NbIr7 (Fm-3m)
functional: DFT (r2SCAN)
mean Nb Bader volume: 10.9 Å³
mean Ir Bader volume: 15.0 Å³

Pd2CuIn (I4/mmm)
functional: DFT (r2SCAN)
ρ × λ (worst axis): 14.2 ×10⁻¹⁶ Ω m²

C16H30N4O2S2 (P-1)
functional: r²SCAN+rVV10 shifted to the HSE06 gap
long-wavelength refractive index: 1.71
electronic part of the relative permittivity (εel): 2.92
optical constant n at 589 nm: 1.75
long-wavelength Δn: 0.207
birefringence value (Δn) at λ = 589 nm: 0.251
Abbe number: 25

La2NiPaS5 (Cmc21)
functional: DFT (r2SCAN)
calculated E_gap: 0.0 eV

La3Cu3Al (Cmcm)
functional: DFT (r2SCAN)
5d-projected local density of states at the Fermi level per eV per lanthanum atom: 1.18
4f-projected local density of states at the Fermi level per eV per lanthanum atom: 0.12
3d-projected local density of states at the Fermi level per eV per copper atom: 0.097
3p-projected local density of states at the Fermi level per eV per aluminum atom: 0.71

TlAg2RhBr6 (R-3)
functional: hybrid DFT (HSE06)
calculated minimum direct band gap: 2.45 eV
calculated electronic band gap Eg with SOC included: 2.18 eV
calculated minimum direct band gap with spin-orbit coupling: 2.39 eV

Ba3CoN3 (P63/m)
functional: DFT (r2SCAN)
K0: 35 GPa

Re2SCl12 (P21/m)
functional: r²SCAN+rVV10
S-site Vzz: -14.5 ×10²¹ V/m²
quadrupole asymmetry parameter for sulfur: 0.03
S quadrupolar coupling magnitude: 24.3 MHz
highest nuclear quadrupole resonance frequency of sulfur: 12.1 MHz

Bi2NiPdO6 (P21/c)
functional: r²SCAN+U
single-crystal elastic constant C44: 76.3 GPa
single-crystal elastic constant C55: 62.7 GPa
single-crystal elastic constant C66: 59.2 GPa
single-crystal elastic constant C15: -18.0 GPa
single-crystal elastic constant C25: -4.2 GPa
single-crystal elastic constant C35: -3.7 GPa

Cs2LiTlBi2 (Ibam)
functional: r²SCAN+rVV10
imaginary part of the interband dielectric function at 3 eV: 8.9
imaginary part of the interband dielectric function at 5 eV: 4.8

VRh2Zn (P4/mmm)
functional: DFT (r2SCAN)
saturation magnetisation μ_0M_s: 0.22 T
spin polarization at EF: 85 %

ZrCu2Ga2 (I4/mmm)
functional: DFT (r2SCAN)
distance between nearest gallium atoms: 2.36 Å
nearest-neighbour bond length d(Cu–Ga): 2.38 Å
nearest-neighbour bond length d(Zr–Ga): 2.98 Å